Calculated properties

1. ScVO4 (scandium vanadate) (Cmcm), hafnium replacing vanadium (Hf_V), 1-in-6 replacement: vdW-DF-C09 (remark: doubtful: it includes the strain energy of another functional's geometry) energy of substitution 0.89 eV
2. BaH2O7Br2 (C2/c), I substituting for Br, 1 in 4: HSE06 length of lattice vector a 13.12 Å, lattice parameter b 8.134 Å, length of lattice vector c 9.025 Å, average distance from the impurity site to the 3 nearest atoms 1.796 Å, atomic volume change ΔΩ/Ω_0 1.242 %
3. CdIn2GeO6 (R3), neutral indium vacancy (V_In) (site 1 of 2), 40-atom simulation cell, with respect to the elemental phases: r2SCAN E_form 8.54 eV
4. V5B2P (I4/mcm), neutral hydrogen interstitial (H_i), 32-atom simulation cell, with respect to the elemental phases: PBEsol E_form -0.57 eV